Simulation summary

Task: estimate the DFT-PBEsol result for orthorhombic indium(II) sulfide in Pnnm (initial space group P21/c).
Answer: shear sound speed (polycrystalline) 1.975 km/s and θ<sub>D</sub> from the mean sound velocity 229.3 K

Task: estimate the revPBE result for Bi1 Li2 S4 Y1 in C2/m.
Answer: shear sound speed (polycrystalline) 2.490 km/s and θ<sub>D</sub> from the mean sound velocity 293.9 K